{"compound": "gas-phase adduct of Ru(CH2CHCHCH2)(CO)2 with CH3OH preceding oxidative addition to form RuH(CH2CHCHCH2)(CH3O)(CO)2", "system": "multiplicity = 1", "method": "r2SCAN-D4//ωB97X-D3(BJ)", "remark": "not checked against measurements", "relative enthalpy at 298 K (vs. separated reactants) [kJ mol⁻¹]": -68.5}
{"compound": "a-In-Ga-O (cation ratio In:Ga = 1:1)", "system": "In atom (neighbours O at 2.10, 2.12, 2.13, 2.13 and 2.20 Å; nearest metal Ga at 2.95 Å; 2.36 Å from the defect) at an O vacancy (charge +2; the missing O was bonded to 1 In and 2 Ga; nearest metals Ga at 1.9 Å, Ga at 2.1 Å, In at 2.4 Å, In at 3.4 Å and In at 3.6 Å)", "method": "HSE06 on r2SCAN geometries", "remark": "such values missed their lab check, which had only other elements; a learned potential made the glass; the sign means little, as η is near 1", "¹¹⁵In quadrupolar coupling constant C_Q [MHz]": 217, "asymmetry parameter η of the electric field gradient tensor": 0.95}
{"compound": "half-monolayer O on Mo(110), (2×1) structure with O in threefold-coordinated hollow sites", "system": "one impact of a neutral 15 eV Ar atom, normally incident, aim offset 0.1 Å from the highest Mo atom, line passing O (1.1 Å above the top) at 1.77 Å and O (1.1 Å above the top) at 1.78 Å, slab 0 K, depth origin at the host's highest atom, increasing downward, negative above", "method": "r2SCAN molecular dynamics", "remark": "one trajectory, not a mean", "kinetic energy of the projectile at t = 64.5 fs [eV]": 5.39, "kinetic energy of the projectile at t = 77.2 fs [eV]": 5.50, "kinetic energy of the projectile at t = 89.8 fs [eV]": 5.52, "kinetic energy of the projectile at t = 115 fs [eV]": 5.53, "kinetic energy of the projectile at t = 127.5 fs [eV]": 5.53}
{"compound": "α-aluminium oxide", "system": "Cr-for-Al substitution, charge +1, spin 1, about C1 symmetry, nucleus: Al with 6 O at 1.83 to 2.01 Å, 2.83 Å from the atom with the most spin, mean of 2 alike", "method": "r2SCAN on HSE06 geometries", "remark": "the sign means little, as η is near 1", "e²qQ/h of ²⁷Al [MHz]": -2.11}
{"compound": "Si3N4 on the polar planes of GaN", "system": "N atom (bonded to 3 Si at 1.71 to 1.78 Å; 4.8 Å from the defect's centre; 5.3 Å into the amorphous Si3N4 from the interface at the N face (000-1) of GaN) at an N vacancy (charge 0; spin moment 1 μB; 5.1 Å into the amorphous Si3N4 from the interface at the Ga face (0001) of GaN) in a stack", "method": "PBEsol ΔSCF on HSE06 geometries", "remark": "atoms' shifts narrowly missed their lab check; one small model of the interface; the mean of any spin-split line; includes a wider rearrangement of the stack; atoms move off their sites; a lower structure may be missing; includes this model's interface dipole", "N 1s XPS chemical shift relative to the average binding energy inside defect-free GaN [eV]": -0.18}
{"compound": "one-third dissociated H2S monolayer on zinc-blende ZnS(110) (one molecule per surface Zn, fragments SH and H)", "system": "band of the S-H stretch of hydrogen-bonded SH2 bonded to Zn (the higher in wavenumber of 2 such; one mode per cell) at the reacting site after the step S-H* + SiMe3(NMe2) → S-SiMe3* + HNMe2, in-plane cell area of 1.2 nm²", "method": "PBEsol", "remark": "not checked against measurements; the product may have lower forms", "surface-normal component of the infrared intensity per cell [km/mol]": 0.0}
{"compound": "baddeleyite-type hafnium dioxide", "system": "La-for-Hf substitution complexed with a Ta-for-Hf substitution, ground-state structure at each charge state q", "method": "DD-r2SCAN", "remark": "the supercell may bias an open shell's anisotropy; not checked against measurements", "lowest of the three principal elastic dipole components, charge -1, Fermi level pinned to the VBM (positive = lattice dilation) [eV]": 11.8, "intermediate principal value of the force dipole tensor (elastic dipole, positive for dilation of the crystal) in the -1 charge state, E_F at the valence band top [eV]": 17.3, "largest elastic dipole eigenvalue at charge -1, Fermi energy at the valence-band maximum (positive if the lattice expands) [eV]": 22.7}
{"compound": "hafnium zirconate", "space_group": "P21, no. 4", "system": "Re-for-Zr substitution, ordered alloy", "method": "DD-RSH-CAM", "remark": "spin-orbit coupling matters here, and is left out; less sure for a partly filled d or f shell; an unsure finite-size correction", "transition level (5-/4-) above E_v [eV]": 5.69, "transition level (5-/4-) below E_c [eV]": 1.03}
{"compound": "reaction Ru(acac)2(CO)* → Ru(acac)(CO)* + acac* on Al/Ru-terminated RuAl(110)", "system": "acac: acetylacetonate", "method": "RPBE//rev-vdW-DF2", "remark": "this method puts whole depositions too far uphill", "reaction energy relative to isolated adsorbed species, without coadsorbate interactions [eV]": -0.52}
{"compound": "F at the Σ13 (510)[001] symmetric tilt grain boundary in bcc W", "system": "substituting for W 1.4 Å from the boundary plane, one solute atom per 0.77 nm²", "method": "r²SCAN", "remark": "this method missed its lab check", "segregation energy ΔE_seg from a bulk W substitutional site (negative if bound) [eV]": -2.15}
{"compound": "reaction of Rh(CH3O)F5 with CH3OH to form Rh(CH3O)2F4 and HF in the gas phase", "method": "transition-state theory with Eckart tunneling on PBE0-D3(BJ)//ωB97X-D3(BJ)", "remark": "the same calculation in ωB97M-V missed its lab check on rates; spin-contaminated; a ground state's spin is unsure; needs a change of spin, so may be far slower; another path, which needs no crossing of spins, may set the rate; overstated, as the saddle lies below the reactants", "log10 k at 100 °C (quartet path, high-pressure limit, k in cm³ molecule⁻¹ s⁻¹)": -12.9, "log10 k at 200 °C (quartet path, high-pressure limit, k in cm³ molecule⁻¹ s⁻¹)": -12.9, "log10 k at 300 °C (quartet path, high-pressure limit, k in cm³ molecule⁻¹ s⁻¹)": -12.9, "log10 k at 400 °C (quartet path, high-pressure limit, k in cm³ molecule⁻¹ s⁻¹)": -12.8}
{"compound": "pristine NiAl(110)", "system": "surface Al atom (bonded to 6 Ni and 4 Al, and to Mg of the adsorbate; 0.1 Å below the adsorbate-free surface's top heavy atom) beside adsorbed MgCp2 (with a ligand detached from its metal), surface coverage 1.08 nm⁻²", "method": "r2SCAN ΔSCF on r2SCAN+rVV10 geometries", "remark": "its lab check passed, but had no case like this; partly dissociated, with a bond stretched by over 18%; its calibration, in a metal, may not carry over", "Al 2p3/2 core-level binding energy (CLBE, Fermi-level reference, aligned to one measured peak) [eV]": 72.28}